Calculated properties

DFT-HSE06 gives a Hf₅RuRh₄(110) slab (P4/mmm, No. 123) (7.0 Å film) (remark: doubtful: it includes the strain energy of another functional's geometry) a surface energy σ of 1.70 J/m².
DFT-HSE06 gives a CaAg₂GeSi(100) slab (I4mm, No. 107) (8.5 Å film) (remark: doubtful: it includes the strain energy of another functional's geometry) a surface energy σ of 1.01 J/m².
BEEF-vdW predicts that an Ir₂In₅(001) slab (C2/c, No. 15) (7.6 Å film) (remark: doubtful: it includes the strain energy of another functional's geometry) has a surface energy σ of 0.72 J/m².
SevenNet-l3i5 (machine-learned potential) predicts that a Ba₂Zn₂PAsO(010) slab (Cm, No. 8) (10.1 Å film) has a surface energy σ of 0.55 J/m².
HISS gives the (101) surface of Ti3IrRh2 (P4/mmm) (8.4 Å film) (remark: doubtful: it includes the strain energy of another functional's geometry) a surface energy σ of 2.27 J/m².
PET-MAD-S 1.6 (machine-learned potential) predicts that a Cd₂SeTe(110) slab (I4̄2d, No. 122) (6.7 Å film) has a surface energy σ of 0.35 J/m².
DFT-r2SCAN gives a Ti₅In₄Ga(101) slab (P4/mmm, No. 123) (11.6 Å film) a surface energy σ of 1.67 J/m².
DFT-r2SCAN predicts that a L21 YCu₂In(110) slab (6.9 Å film) has a surface energy σ of 1.31 J/m².
BEEF-vdW gives a Ga₅N₂P₂Sb(112̄0) slab (R3m, No. 160) (7.3 Å film) (remark: doubtful: it includes the strain energy of another functional's geometry) a surface energy σ of 0.23 J/m².
DFT-r2SCAN gives the (100) surface of PtPd5 (C2/m) (6.7 Å film) a surface energy σ of 1.60 J/m².
MACE-MPA-0 (machine-learned potential) predicts that the (11-20) surface of MgZn2P2 (P-3m1) (5.9 Å film) has a surface energy σ of 0.74 J/m².
DFT-PBEsol gives a Mg₂HgZnS₄(100) slab (I4̄2m, No. 121) (11.3 Å film) a surface energy σ of 0.99 J/m².
DFT-HSE06 predicts that a MnPt₇Si₂(100) slab (I4/mmm, No. 139) (3.9 Å film) (remark: not the ground state; doubtful: it includes the strain energy of another functional's geometry) has a surface energy σ of 1.87 J/m².
MACE-MPA-0 (machine-learned potential) predicts that a Ru₃Rh(100) slab (Imm2, No. 44) (4.0 Å film) has a surface energy σ of 2.95 J/m².
DFT-PBEsol predicts that a SrHg₂In₂(100) slab (I4/mmm, No. 139) (9.1 Å film) has a surface energy σ of 0.69 J/m².
r2SCAN+D3(BJ) predicts that a Rh₂AgSn₄(101̄1) slab (R3̄m, No. 166) (7.3 Å film) has a surface energy σ of 1.08 J/m².
mBEEF predicts that a TaPd₂Zn(110) slab (P4/mmm, No. 123) (8.0 Å film) (remark: doubtful: it includes the strain energy of another functional's geometry) has a surface energy σ of 1.91 J/m².
MACE-MPA-0 (machine-learned potential) gives a TiIrGe(112̄0) slab (P6̄m2, No. 187) (8.5 Å film) a surface energy σ of 1.93 J/m².
DFT-HSE06 gives the (100) surface of YbFe2Ge2 (I4/mmm) (7.7 Å film) (remark: doubtful: it includes the strain energy of another functional's geometry) a surface energy σ of 1.12 J/m².
DFT-HSE06 gives the (11-20) surface of WCo (R-3m) (8.0 Å film) (remark: doubtful: it includes the strain energy of another functional's geometry) a surface energy σ of 2.92 J/m².
r2SCAN+SOC gives the (010) surface of Mg2Pb2Se3Te (P1) (8.3 Å film) (remark: doubtful: it includes the strain energy of another functional's geometry) a surface energy σ of 0.29 J/m².
DFT-HSE06 predicts that a Nb₂Ru(101̄0) slab (P3̄m1, No. 164) (11.7 Å film) (remark: doubtful: it includes the strain energy of another functional's geometry) has a surface energy σ of 2.90 J/m².
r2SCAN+rVV10 gives the (11-20) surface of Co4NiCu2 (R3m) (6.1 Å film) (remark: doubtful: it includes the strain energy of another functional's geometry) a surface energy σ of 2.62 J/m².
DFT-HSE06 gives a Ca₅Pd₂(001) slab (C2/c, No. 15) (11.3 Å film) (remark: doubtful: it includes the strain energy of another functional's geometry) a surface energy σ of 0.69 J/m².